Crystal  Case  Method  Remark  Result
bare Mo(110)  ordered monolayer of the thiol C11H22S (R-SH → RS* + ½ H2, R = undec-10-enyl), 3.58 molecules per nm², 1 per cell  rev-vdW-DF2  this kind of calculation missed its lab check; such changes were mostly too negative  change in work function on coating -1.32 eV
Cu(111) (clean surface)  ordered monolayer of the carboxylic acid C9H18O2 (R-COOH → RCOO* + ½ H2, R = octyl), surface density 3.64 molecules per nm², 1 in each cell  optB88-vdW on rev-vdW-DF2 geometries  this kind of calculation missed its lab check; such changes were mostly too negative; noisy by about 0.05 eV  change in work function on coating -0.90 eV
W(110) (clean surface)  ordered monolayer of the sulfonic acid C4H10O3S (R-SO3H → RSO3* + ½ H2, R = butyl), surface density 3.54 molecules per nm², 1 in each cell  r2SCAN+rVV10 on rev-vdW-DF2 geometries  this kind of calculation missed its lab check; such changes were mostly too negative  change in work function on coating -3.17 eV
clean monoclinic WO3(001)  ordered monolayer of the carboxylic acid C9H18O2 (R-COOH → RCOO* + H*, R = octyl, H* on a surface anion), surface density 3.69 molecules per nm², 2 in each cell  rev-vdW-DF2  this kind of calculation missed its lab check; such changes were mostly too negative; protons moved, so the layer isn't quite the equation's product  change in work function on coating (the step in the vacuum level, with no band bending) -1.89 eV